First-principles data

* a-InGaZnO4 cooled at a rate of 270 × 10¹² K/s, O atom (bonded to 1 In and 3 Zn; 3.49 Å from the defect) at an O vacancy holding one H (charge +1; as H on metal; the missing O was bonded to 2 In, 1 Ga and 1 Zn; nearest metals In at 2.0 Å, Zn at 2.2 Å, In at 2.8 Å, Ga at 3.3 Å and Ga at 3.5 Å): HSE06 on r2SCAN geometries (remark: such values missed their lab check; a learned potential made the glass; includes a lasting rearrangement of the glass; the sign means little, as η is near 1) C_Q (e²qQ/h) of ¹⁷O 2.55 MHz